DFT results

crystal & symmetry & system & theory & remark & result \\
\hline
OsAl & #221 & vacancy-assisted Y migration, on Al's site, paired with a vacancy of Al, rich limits set by the pure elements or spontaneous vacancies, ignoring other compounds & optB86b-vdW on r²SCAN geometries & the same calculation in r2SCAN missed its lab check; an upper bound; diffusion in real samples may be far faster & E$_{a}$ for diffusion, equilibrium c$_{v}$, Os-rich 5.62 eV; E$_{a}$ for diffusion, equilibrium c$_{v}$, Al-rich 6.36 eV \\
Zr & P63/mmc & Sn migration by the vacancy mechanism, on Zr's site, paired with a vacancy of Zr & RPBE on r²SCAN geometries & the same calculation in r2SCAN missed its lab check on differences between solutes & Q with thermal equilibrium vacancies 2.79 eV; activation energy of diffusion at a fixed vacancy concentration 0.74 eV \\
HfC & #225 & vacancy-assisted Sn migration, on Hf's site, paired with a vacancy of Hf, rich limits set by the pure elements or spontaneous vacancies, ignoring other compounds & PBEsol on r²SCAN geometries & the same calculation in r2SCAN missed its lab check; a lower resting form isn't counted; a lower path may be missing; diffusion in real samples may be far faster & E$_{a}$ for diffusion, equilibrium c$_{v}$, Hf-rich 12.40 eV; E$_{a}$ for diffusion, equilibrium c$_{v}$, C-rich 11.18 eV \\